Simulation summary

Within DFT (LDA), LaRhNiSnAs (P4/nmm) is found to have a mean density of states in a window of roughly ±0.2 eV centred on E_F of 0.630 states/eV per atom.
Within EAM (force field), tetragonal Au3 Pd4 Ti4 (I4/mmm, tetragonal) (remark: doubtful: it relaxed to a cell whose proportions differ from the given one's by over 8%) is found to have a lowest optical-branch frequency at the BZ center (negative for an imaginary mode) of 44.70 cm^-1.
The (10-10) surface of YAgSe2 (P-3m1) (13.9 Å film) was studied in r2SCAN+D3(BJ)-ATM, where its surface energy equals 0.76 J m-2.
A neutral Al-on-Ir antisite (8-fold site) in TaIr5Al4 (P4/mmm) (40-atom cell, from the pure elements) was studied in DFT-PBEsol, where its formation energy E_f equals 2.37 eV.